Calculated properties

Ca$_2$GeO$_4$ in Pbam, orthorhombic by SevenNet-0 (machine-learned potential) → formation energy from the elements -2.49 eV per atom